| compound | space group | case | method | theoretical E_g [eV] |
|---|---|---|---|---|
| hexagonal LaMgTl | P-62m | - | DFT (r2SCAN) | 0.0 |
| TiSiC2 | P3m1 | -0.75% biaxial strain in the (0001) plane | RPBE | 1.1 |